DFT-r2SCAN gives Hg on Al's site in alpha-Al2O3 [R-3c] (net spin 2 μB at charge +1 and 1 μB at charge 0) (remark: the carrier changes its orbital on the way; from an extrapolated curve; such barriers missed their lab check, and real ones can be far lower) a classical barrier to hole trapping by the defect in charge state 0, from configuration-coordinate curves of 0.01 eV.